Computed values

When Ba2AgAl3Sn4 (space group P-4m2) is calculated with r²SCAN, the DOS at the Fermi level (SOC included) is 0.30 per eV per atom.
When Ba3IrZn2 (space group Pnma) is calculated with r²SCAN, the DOS at the Fermi level (SOC included) is 0.76 per eV per atom.